First-principles data

Q: What does r2SCAN give for InGa3Al2N6 (space group Pmm2)?
A: The conduction-band effective mass is 0.21 m_0.

Task: estimate the PET-OMAD-S (machine-learned potential) result for Nb5Si (space group Cmmm).
Answer: formation energy -0.21 eV/atom

Q: What does HISS give for Zr2Si3C4Ge (space group R3m) (at 6 GPa)?
A: The atomic volume is 13.9 Å^3/atom.

Q: What does MACE-MPA-0 (machine-learned potential) give for Al4SbAsBi2 (space group I-4) (on the lattice of Ga4SbAsBi2) (remark: without LO-TO splitting)?
A: The highest Γ-point phonon frequency is 288 1/cm.